Calculated properties

| Formula | Symmetry | System | Method | Result |
|---|---|---|---|---|
| Sr2AgO2F | R-3m, #166 | - | r2SCAN shifted to the HSE06 gap | refractive index at 589 nm (across c) 1.90; refractive index at 589 nm (along c) 1.86 |
| Tl2MnCl4 | P2_1/m, #11 | - | r2SCAN+U+rVV10 shifted to the HSE06 gap | onset of direct absorption at 1 per μm 4.54 eV; theoretical onset above band gap 0.20 eV; onset of direct absorption at 10 per μm 4.89 eV; direct absorption at 589 nm 0.00 per μm; efficiency of an ideal solar cell 0.5 μm thick by direct absorption 0.0 % |
| Sr5Sn2 | C2/c | - | r2SCAN meta-GGA | electrons per atom (filled shells, Sn 5s) 1.7; band centre from the Fermi level (filled shells, Sn 5s) -6.90 eV; electrons per atom (filled shells, Sn 5p) 4.4; band centre from the Fermi level (filled shells, Sn 5p) -1.43 eV |
| Sc3RhCu | Cmcm, #63 | - | r2SCAN meta-GGA | colour CIELAB (L*) 71; colour CIELAB (a*) 4; colour CIELAB (b*) 12; colour CIELAB (C*) 13 |
| Rb2MgBr4 | I4/mmm, #139 | - | r2SCAN+rVV10 | gap slope with pressure 178 meV/GPa; theoretical gap slope with log volume -3.79 eV; theoretical least direct gap slope with log volume -3.76 eV; hydrostatic bulk modulus 21.3 GPa |
| MnPSe3 | C2/m, #12 | - | r2SCAN+rVV10 shifted to the HSE06 gap | refractive index at long wavelengths 2.69; electronic permittivity 7.23; refractive index at 589 nm 2.95; birefringence at long wavelengths 0.437; birefringence at 589 nm 0.590; onset of direct absorption at 1 per μm 2.40 eV |
| Na2HgOBr2 | Cmcm, #63 | - | r2SCAN+rVV10 shifted to the HSE06 gap | refractive index at long wavelengths 1.77; electronic permittivity 3.12; refractive index at 589 nm 1.81; birefringence at long wavelengths 0.108; birefringence at 589 nm 0.118; Abbe number 26 |
| BaZn2SnSi | I4mm, #107 | 119Sn nuclear gamma resonance (NGR) spectrum | r2SCAN meta-GGA | isomer shift against CaSnO3 or SnO2 (Sn) 1.83 mm/s; quadrupole splitting (Sn) -0.83 mm/s; field gradient Vzz (Sn) 10.1 ×10²¹ V/m²; field gradient's asymmetry (Sn) 0.00 |
| Ba5Ga5Bi | P-6m2 | - | r2SCAN meta-GGA | states at the Fermi level per eV per atom of its element (Ba 5d) 0.30; states at the Fermi level per eV per atom of its element (Ga 4s) 0.022; states at the Fermi level per eV per atom of its element (Ga 4p) 0.15; states at the Fermi level per eV per atom of its element (Bi 6s) 0.008; states at the Fermi level per eV per atom of its element (Bi 6p) 0.022 |
| RbLiSbCl6 | P312, #149 | - | r2SCAN+rVV10 | mean Bader basin volume (Rb) 28.7 Å³; mean Bader basin volume (Li) 3.6 Å³; mean Bader basin volume (Sb) 15.3 Å³; mean Bader basin volume (Cl) 33.3 Å³ |
| Ag5Sb | Cmmm, #65 | - | r2SCAN meta-GGA | states at the Fermi level 0.27 per eV per atom |
| C13H17NO3SSe2 | P-1, #2 | - | r2SCAN+rVV10 | theoretical least direct gap 1.84 eV |